Computed values

compound, space group, theory, remark, result, measured
infinite-layer CaCuO2, -, PET-MAD-S 1.6 (machine-learned potential), -, volume per atom 11.6 Å^3/atom, -
ZnTiO3, C2/m, PBEsol, doubtful: it includes the strain energy of another functional's geometry, formation enthalpy -2.33 eV per atom, "ZnTiO3 (R-3): formation enthalpy = -309.1 kcal/mol, or -2.681 eV/atom (298 K)"
ordered Ga0.5Al0.5N, #156, WC, -, average electron effective mass 0.24 m0, -
ordered SnSSe0.25Te0.75, #6, optB88-vdW, -, mean density of states in a window of roughly ±0.4 eV centred on EF 0.275 states/eV per atom, -